DFT results

| formula | space group | system | theory | result |
|---|---|---|---|---|
| Hf3Ta3Bi2 | R32 | (0001) surface | DFT-r2SCAN | surface energy σ 1.43 J/m^2 |
| Os8ReMo | Amm2, no. 38 | - | DFT-r2SCAN | magnetic moment 0.00 μB per atom |
| MnTi2GeO6 | P-3 | - | r2SCAN+U | calculated Eg (direct) 1.83 eV |
| TiZr2O6 | P-62m, no. 189 | - | DFT-r2SCAN | ρ 6.42 g/cm^3; energy relative to the most stable decomposition products 209 meV per atom; cohesive energy 7.07 eV atom⁻¹ |
| OsTc5Re3Ge | Pm, no. 6 | - | DFT-r2SCAN | ρ 15.23 g/cm^3; energy relative to the most stable decomposition products 19 meV per atom; cohesive energy 6.64 eV atom⁻¹; density of states at the Fermi energy 0.68 per eV per atom |
| PtIrMn2 | Cmmm, no. 65 | - | DFT-r2SCAN | average volume per atom 14.2 A^3/atom |
| LaVS4 | P21/m | - | r2SCAN+rVV10 | magnetic moment 0.00 μB per atom |
| PtSn3O5 | Cm | - | r2SCAN+rVV10 | ρ 8.97 g/cm^3; energy relative to the most stable decomposition products 51 meV per atom; cohesive energy 5.08 eV atom⁻¹; density of states at the Fermi energy 0.08 per eV per atom |
| SnPtIr5ScB | Imm2, no. 44 | - | DFT-r2SCAN | compression modulus 264 GPa |
| GaCu3O6 | P2_1/c, no. 14 | - | DFT-r2SCAN | calculated Eg (direct) 0.72 eV |
| Bi2Be3P4 | P-3m1, no. 164 | - | r2SCAN+rVV10 | average volume per atom 17.4 A^3/atom |
| FeLa2S4 | P2_1/m, no. 11 | - | r2SCAN+rVV10 | magnetic moment 0.00 μB per atom |
| KNaTiF6 | P212121 | - | DFT-r2SCAN | average volume per atom 15.2 A^3/atom |
| Mn2HgTe2 | I4/mmm, no. 139 | - | r2SCAN+rVV10 | compression modulus 17 GPa |
| ZnMnO2 | P3m1 | - | DFT-HSE06 | calculated Eg (direct) 1.74 eV |
| Pd2NiF6 | P4_2/mnm, no. 136 | - | r2SCAN+U | compression modulus 103 GPa |